Relaxed structures from a DFT study of Te on P's site at the P core of the 30° Shockley partial in InP (F-43m)

They can include metastable forms and reference structures, such as a clean host or a free molecule. Learned potentials proposed many of the starting structures, and made any amorphous part.

The defect in the dipole's cell (In288P287Te, charge -1), relaxed in r2SCAN:
576
Lattice="22.3452 -20.4671 0.9988 21.172 20.4671 -0.9253 0 0 16.707" pbc="T T T"
P 13.004 9.784 -0.422
In 27.554 7.218 -0.253
In 15.433 10.625 -0.286
In 29.916 10.641 -0.331
P 15.464 13.187 -0.252
P 17.897 6.382 -0.244
P 25.147 6.375 -0.198
In 20.315 7.224 -0.201
P 20.287 9.78 -0.21
P 27.519 9.774 -0.249
In 22.7 10.628 -0.2
P 22.701 13.185 -0.155
In 17.887 14.036 -0.169
In 25.109 14.037 -0.188
P 17.953 16.593 -0.07
P 25.134 16.595 -0.096
In 20.373 17.464 -0.04
In 27.997 -2.979 0.226
In 13.561 -3.023 0.269
P 32.977 -3.742 0.363
In 11.195 -6.587 0.491
In 32.951 -6.323 0.474
P 11.23 -4.063 0.48
P 8.745 -7.284 0.637
In 6.359 -3.01 0.752
In 35.416 -2.93 0.851
P 6.381 -0.433 0.892
In 4.028 0.464 1.003
P 42.918 -0.445 1.131
In 40.535 0.424 1.185
P 4.396 3.003 1.25
P 35.62 -0.399 1.29
In 6.848 3.85 1.284
P 6.915 6.403 1.407
In 35.926 3.882 1.532
Te 9.961 -0.599 1.598
P 35.972 6.432 1.581
In 9.363 7.202 1.581
In 11.796 10.669 1.649
P 11.924 2.966 1.673
P 33.52 3.127 1.694
P 14.256 6.408 1.741
In 31.149 7.288 1.71
P 31.134 9.833 1.745
In 14.343 3.86 1.81
P 28.765 6.387 1.831
In 16.684 7.237 1.836
P 16.66 9.793 1.815
In 26.313 10.618 1.846
P 19.19 2.975 1.93
In 28.828 3.827 1.888
P 21.528 6.376 1.895
In 23.939 7.221 1.89
P 23.904 9.776 1.886
In 19.081 10.635 1.878
P 19.096 13.192 1.922
P 26.296 13.172 1.89
In 21.511 14.045 1.944
P 31.266 -0.454 1.974
In 12.538 0.511 2.016
P 26.429 2.971 1.952
In 21.601 3.82 1.953
P 21.564 16.603 2.04
In 23.974 17.474 2.017
P 16.959 -0.43 2.124
P 24.183 -0.44 2.105
In 19.356 0.424 2.098
In 26.581 0.417 2.066
P 19.515 -17.484 2.307
In 21.919 -16.615 2.261
P 21.999 -14.058 2.34
In 24.413 -13.202 2.344
In 21.999 -6.391 2.335
P 21.935 -3.837 2.258
P 29.234 -3.838 2.346
In 17.115 -2.982 2.278
In 24.346 -2.99 2.262
In 33.508 0.66 2.335
In 17.201 -13.195 2.408
P 17.206 -10.642 2.439
P 24.443 -10.644 2.368
In 19.612 -9.794 2.38
In 26.863 -9.798 2.409
P 19.59 -7.24 2.361
P 26.857 -7.24 2.375
In 14.762 -6.414 2.439
In 29.281 -6.394 2.448
P 14.725 -3.858 2.374
In 31.654 -2.952 2.387
P 31.728 -10.687 2.541
In 9.976 -3.36 2.548
In 12.383 -9.828 2.579
P 12.368 -7.281 2.624
P 34.164 -7.221 2.59
In 7.526 -6.466 2.739
In 36.599 -6.403 2.825
P 7.527 -3.909 2.809
P 36.657 -3.844 2.922
In 39.103 -3.014 3.029
In 7.508 0.542 2.955
P 2.951 -0.433 3.122
In 0.565 0.436 3.173
P 39.362 -0.466 3.261
In 36.974 0.366 3.366
P 8.115 2.984 3.381
P 37.096 2.949 3.582
In 10.623 3.728 3.726
P 10.579 6.314 3.694
In 34.773 7.284 3.681
In 32.381 3.991 3.81
P 32.346 6.52 3.804
In 13.001 7.214 3.817
P 13.007 9.789 3.758
In 29.93 10.663 3.847
P 15.548 2.978 3.94
P 17.898 6.381 3.938
In 27.559 7.24 3.921
P 27.528 9.795 3.929
In 15.434 10.636 3.895
P 15.46 13.2 3.926
P 30.038 2.97 3.963
In 17.968 3.824 4.006
In 25.218 3.823 4.032
P 25.154 6.381 3.978
In 20.316 7.225 3.979
P 20.293 9.783 3.968
In 22.707 10.633 3.98
P 22.717 13.192 4.023
In 17.886 14.041 4.015
In 25.127 14.048 3.999
In 30.127 0.39 4.101
P 22.815 2.972 4.053
P 17.95 16.598 4.122
P 25.178 16.608 4.078
In 20.373 17.465 4.143
P 27.739 -0.45 4.188
P 13.331 -0.439 4.242
P 20.57 -0.434 4.191
In 15.744 0.43 4.206
In 22.966 0.419 4.176
P 23.121 -17.473 4.341
In 25.542 -16.608 4.346
In 20.715 -2.985 4.335
In 18.312 -16.632 4.407
P 25.625 -14.05 4.431
In 20.796 -13.21 4.436
P 23.214 -7.242 4.429
In 18.375 -6.389 4.447
P 18.312 -3.835 4.374
P 25.57 -3.843 4.368
In 13.505 -2.999 4.441
In 27.988 -2.993 4.41
P 18.39 -14.07 4.481
In 28.05 -13.202 4.491
P 20.817 -10.651 4.464
P 28.09 -10.639 4.505
In 15.999 -9.791 4.534
In 23.229 -9.799 4.455
P 15.972 -7.24 4.526
In 25.631 -6.398 4.453
P 32.989 -3.732 4.537
In 30.521 -9.797 4.611
P 30.534 -7.223 4.555
In 32.954 -6.316 4.65
P 13.596 -10.637 4.653
In 11.146 -6.395 4.71
P 11.109 -3.819 4.745
P 8.744 -7.253 4.82
In 6.419 -3.008 4.953
In 35.454 -2.976 5.022
P 6.623 -0.446 5.106
In 33.592 0.654 5.133
In 4.214 0.437 5.191
P 42.892 -0.442 5.321
In 40.499 0.423 5.388
P 4.428 2.993 5.419
P 35.831 -0.479 5.494
In 6.868 3.842 5.485
P 6.925 6.402 5.577
In 35.951 3.891 5.682
P 35.981 6.438 5.746
In 9.367 7.209 5.763
In 11.797 10.673 5.828
P 11.868 2.926 5.868
P 33.563 3.103 5.866
P 14.241 6.373 5.924
In 31.144 7.309 5.91
P 31.132 9.852 5.93
In 14.29 3.807 6.003
In 28.818 3.837 6.029
P 28.762 6.397 6.004
In 16.665 7.222 6.013
P 16.656 9.783 5.989
In 26.321 10.636 6.028
P 19.192 2.977 6.113
P 26.422 2.974 6.124
In 21.603 3.822 6.135
P 21.532 6.379 6.073
In 23.943 7.227 6.066
P 23.912 9.783 6.064
In 19.078 10.629 6.054
P 19.102 13.187 6.096
P 26.319 13.191 6.076
In 21.518 14.046 6.12
P 31.47 -0.383 6.177
P 21.585 16.604 6.21
In 24.001 17.476 6.192
P 16.958 -0.43 6.296
P 24.157 -0.444 6.281
In 12.042 0.391 6.309
In 19.354 0.425 6.263
In 26.544 0.419 6.259
In 21.92 -16.618 6.439
P 21.93 -3.839 6.433
In 17.087 -2.984 6.45
In 24.34 -2.993 6.439
P 19.511 -17.484 6.483
P 22.002 -14.06 6.517
In 24.416 -13.201 6.522
P 24.449 -10.642 6.544
P 19.588 -7.238 6.534
In 21.996 -6.392 6.511
P 14.69 -3.837 6.546
P 29.262 -3.815 6.52
In 17.209 -13.19 6.579
P 17.208 -10.638 6.611
In 19.614 -9.792 6.555
In 26.87 -9.793 6.587
P 26.869 -7.233 6.551
In 14.754 -6.389 6.613
In 29.294 -6.378 6.624
In 31.683 -2.908 6.563
P 31.729 -10.681 6.717
In 12.373 -9.789 6.741
P 12.352 -7.237 6.78
P 34.163 -7.219 6.768
In 7.55 -6.416 6.933
In 9.936 -2.941 6.91
In 36.597 -6.406 7.015
P 7.565 -3.873 7.022
P 36.647 -3.849 7.129
In 39.085 -2.998 7.213
In 7.841 0.446 7.23
P 3.012 -0.43 7.268
In 0.618 0.434 7.319
P 39.302 -0.446 7.468
P 10.09 -0.527 7.559
In 36.913 0.45 7.61
P 8.085 2.993 7.577
P 37.097 3.004 7.766
In 34.766 7.271 7.845
In 10.559 3.742 7.896
P 10.576 6.329 7.874
P 13.009 9.787 7.936
In 32.364 3.904 7.956
P 32.355 6.456 7.967
In 12.997 7.21 7.995
In 29.92 10.671 8.03
P 15.545 2.963 8.118
P 29.999 3.001 8.127
P 17.894 6.381 8.114
In 27.556 7.231 8.101
P 20.291 9.783 8.145
P 27.526 9.788 8.107
In 15.436 10.627 8.072
P 15.468 13.189 8.102
In 30.179 0.454 8.205
P 22.82 2.971 8.232
In 17.954 3.824 8.184
In 25.224 3.825 8.211
P 25.151 6.38 8.156
In 20.312 7.226 8.155
In 22.705 10.636 8.155
P 22.718 13.194 8.202
In 17.892 14.038 8.185
In 25.129 14.056 8.177
P 27.788 -0.435 8.332
P 17.963 16.595 8.282
P 25.176 16.612 8.267
In 20.386 17.464 8.31
P 13.396 -0.445 8.402
P 20.564 -0.435 8.363
In 15.761 0.414 8.394
In 22.959 0.418 8.357
P 23.134 -17.474 8.512
In 25.558 -16.616 8.516
P 18.304 -3.838 8.539
P 25.58 -3.836 8.539
In 20.706 -2.987 8.507
In 18.327 -16.62 8.587
P 25.632 -14.056 8.602
In 20.801 -13.205 8.612
P 20.822 -10.647 8.637
In 23.234 -9.796 8.63
P 23.219 -7.239 8.602
In 18.369 -6.392 8.619
In 25.636 -6.392 8.627
In 13.486 -2.983 8.649
In 27.999 -2.979 8.578
P 18.394 -14.061 8.657
In 28.059 -13.209 8.666
P 28.091 -10.644 8.682
In 15.993 -9.796 8.704
P 15.966 -7.244 8.691
P 30.531 -7.225 8.733
P 32.977 -3.741 8.716
P 13.588 -10.645 8.805
In 30.52 -9.799 8.789
In 32.952 -6.321 8.828
In 11.158 -6.417 8.907
P 8.748 -7.255 9.005
P 11.126 -3.89 8.955
In 6.409 -2.964 9.134
In 35.416 -2.93 9.203
P 6.563 -0.41 9.288
In 4.191 0.448 9.39
P 42.934 -0.444 9.466
In 40.549 0.425 9.529
P 35.616 -0.399 9.639
P 4.412 3.003 9.608
In 6.858 3.841 9.664
P 6.921 6.404 9.764
In 35.926 3.88 9.877
P 35.973 6.429 9.917
In 9.362 7.209 9.942
P 11.831 2.88 10.012
P 33.52 3.125 10.044
In 11.797 10.671 10.004
P 14.231 6.344 10.098
In 31.148 7.289 10.061
P 31.135 9.832 10.095
In 14.253 3.767 10.169
In 28.829 3.827 10.239
P 21.53 6.379 10.249
P 28.765 6.387 10.183
In 16.652 7.207 10.19
In 23.94 7.227 10.244
P 16.651 9.771 10.169
P 23.911 9.783 10.24
In 19.07 10.624 10.231
In 26.319 10.636 10.202
P 31.263 -0.455 10.326
P 19.192 2.975 10.285
P 26.431 2.97 10.303
In 21.6 3.824 10.308
P 19.093 13.184 10.275
P 26.32 13.19 10.251
In 21.509 14.043 10.295
P 24.187 -0.441 10.446
In 11.915 0.301 10.364
In 19.371 0.424 10.445
In 26.583 0.416 10.414
P 21.568 16.601 10.392
In 23.981 17.474 10.368
P 16.992 -0.439 10.476
In 21.93 -16.618 10.611
P 21.934 -3.838 10.6
In 17.096 -2.99 10.627
In 24.345 -2.991 10.61
P 19.523 -17.483 10.658
P 22.005 -14.06 10.691
In 24.42 -13.206 10.693
P 24.446 -10.647 10.72
In 19.613 -9.795 10.727
P 19.59 -7.241 10.703
P 26.857 -7.243 10.728
In 21.998 -6.392 10.683
P 14.71 -3.858 10.723
P 29.234 -3.838 10.699
In 31.653 -2.952 10.74
In 33.505 0.659 10.686
In 17.202 -13.195 10.754
P 17.206 -10.642 10.781
In 26.866 -9.801 10.763
In 14.762 -6.404 10.79
In 29.28 -6.395 10.802
P 31.728 -10.68 10.897
In 12.383 -9.829 10.913
P 34.165 -7.219 10.945
P 12.376 -7.29 10.953
In 7.55 -6.409 11.106
In 9.961 -2.955 11.073
In 36.599 -6.402 11.178
P 7.573 -3.867 11.191
P 36.657 -3.843 11.274
In 39.103 -3.013 11.376
P 2.959 -0.431 11.445
In 7.831 0.399 11.386
In 0.576 0.437 11.507
P 39.359 -0.464 11.599
In 36.971 0.369 11.711
P 8.075 2.959 11.75
P 10.079 -0.558 11.876
P 37.094 2.952 11.93
In 10.547 3.71 12.04
P 10.575 6.305 12.049
In 34.778 7.261 12.021
P 13.005 9.778 12.11
In 32.38 3.985 12.161
P 32.346 6.512 12.153
In 12.992 7.199 12.161
In 15.429 10.629 12.245
In 29.925 10.648 12.199
P 15.538 2.946 12.285
P 30.037 2.966 12.315
P 17.89 6.372 12.289
P 25.153 6.378 12.329
In 20.307 7.219 12.33
In 27.557 7.233 12.273
P 20.286 9.777 12.32
P 27.524 9.786 12.281
In 22.7 10.63 12.33
P 15.456 13.194 12.278
In 25.119 14.047 12.346
P 22.82 2.97 12.403
In 17.949 3.813 12.354
In 25.22 3.822 12.384
P 22.71 13.187 12.376
In 17.881 14.037 12.364
P 25.162 16.604 12.44
P 13.392 -0.475 12.516
P 27.736 -0.452 12.541
P 20.599 -0.438 12.53
In 15.755 0.393 12.545
In 22.986 0.418 12.524
In 30.124 0.387 12.454
P 17.942 16.595 12.471
In 20.363 17.465 12.487
P 23.122 -17.472 12.696
In 25.545 -16.608 12.696
P 18.324 -3.846 12.711
P 25.567 -3.844 12.718
In 20.721 -2.989 12.681
In 18.312 -16.631 12.755
P 18.388 -14.068 12.83
P 25.627 -14.049 12.784
In 20.795 -13.209 12.784
In 28.054 -13.204 12.844
P 20.814 -10.65 12.814
In 23.228 -9.799 12.805
P 23.211 -7.242 12.78
In 18.383 -6.397 12.794
In 25.629 -6.398 12.805
In 13.517 -2.998 12.822
In 27.986 -2.994 12.762
P 28.09 -10.64 12.862
In 16.003 -9.803 12.88
P 15.983 -7.254 12.865
P 30.534 -7.222 12.91
P 32.989 -3.731 12.89
P 13.606 -10.666 12.976
In 30.52 -9.797 12.968
In 32.954 -6.315 13.003
In 11.172 -6.479 13.061
P 11.162 -3.952 13.093
P 8.748 -7.275 13.173
In 6.395 -2.984 13.289
In 35.454 -2.973 13.374
P 6.504 -0.423 13.437
In 4.139 0.452 13.545
In 33.591 0.652 13.484
P 42.873 -0.441 13.647
In 40.484 0.425 13.729
P 35.833 -0.476 13.844
P 4.406 3.001 13.785
In 6.856 3.836 13.821
P 6.919 6.396 13.94
In 35.95 3.889 14.035
P 35.979 6.436 14.1
In 9.363 7.198 14.11
P 11.84 2.881 14.19
P 33.562 3.101 14.219
In 11.794 10.669 14.176
In 14.273 3.774 14.337
P 14.23 6.346 14.271
In 31.141 7.289 14.262
P 16.648 9.77 14.341
P 31.133 9.828 14.278
In 28.816 3.828 14.382
P 21.53 6.377 14.423
P 28.758 6.386 14.356
In 16.654 7.207 14.363
In 23.941 7.22 14.417
P 23.904 9.775 14.415
In 19.069 10.62 14.406
In 26.313 10.618 14.377
P 19.09 13.178 14.448
P 26.3 13.171 14.424
P 31.468 -0.383 14.531
In 12.09 0.338 14.546
P 19.199 2.974 14.455
P 26.42 2.969 14.477
In 21.606 3.822 14.483
In 21.503 14.038 14.468
In 23.963 17.469 14.533
P 17.038 -0.448 14.609
P 24.158 -0.445 14.639
In 19.409 0.426 14.607
In 26.545 0.415 14.615
P 21.555 16.596 14.563
P 19.504 -17.483 14.835
In 21.913 -16.615 14.787
P 21.931 -3.84 14.785
In 17.125 -2.998 14.799
In 24.341 -2.994 14.792
P 21.997 -14.056 14.869
In 17.207 -13.193 14.932
In 24.412 -13.198 14.87
P 24.445 -10.639 14.897
In 19.613 -9.794 14.908
In 26.866 -9.791 14.94
P 19.588 -7.24 14.889
P 26.866 -7.231 14.905
In 21.996 -6.393 14.864
P 14.741 -3.879 14.887
P 29.26 -3.815 14.874
In 31.682 -2.908 14.917
P 17.207 -10.641 14.965
In 14.78 -6.427 14.963
In 29.291 -6.377 14.978
P 31.728 -10.69 15.073
In 12.396 -9.879 15.083
P 12.404 -7.347 15.099
P 34.161 -7.222 15.12
In 9.949 -3.184 15.193
In 7.531 -6.457 15.271
In 36.595 -6.407 15.366
P 7.526 -3.91 15.361
P 36.643 -3.85 15.481
In 7.616 0.456 15.547
In 39.081 -2.997 15.564
P 2.913 -0.435 15.597
P 9.921 -0.648 15.732
In 0.542 0.441 15.666
P 39.301 -0.445 15.82
P 8.084 2.961 15.927
In 36.912 0.451 15.964
P 37.093 3.006 16.123
In 10.578 3.714 16.223
P 10.576 6.303 16.227
In 34.77 7.256 16.21
In 32.364 3.899 16.311
P 32.354 6.451 16.324
In 12.996 7.207 16.333
P 15.558 2.966 16.458
P 29.998 2.998 16.482
In 17.971 3.827 16.525
P 13.499 -0.481 16.628
In 30.178 0.452 16.561
P 22.819 2.969 16.584
In 25.223 3.82 16.565
P 20.57 -0.435 16.731
P 27.785 -0.435 16.69
In 15.855 0.42 16.667
In 22.964 0.417 16.72
P 23.113 -17.471 16.868
In 18.322 -16.619 16.942
In 25.534 -16.602 16.865
P 18.319 -3.842 16.903
P 25.577 -3.835 16.895
In 20.719 -2.987 16.865
P 18.39 -14.059 17.013
P 25.621 -14.046 16.958
In 20.797 -13.204 16.966
In 28.049 -13.204 17.015
P 20.818 -10.646 16.994
P 28.087 -10.642 17.037
In 23.23 -9.795 16.985
P 23.216 -7.238 16.958
In 18.377 -6.396 16.98
In 25.633 -6.391 16.981
In 15.995 -9.808 17.064
In 30.519 -9.801 17.14
P 15.976 -7.255 17.057
P 30.53 -7.227 17.086
P 13.593 -10.662 17.181
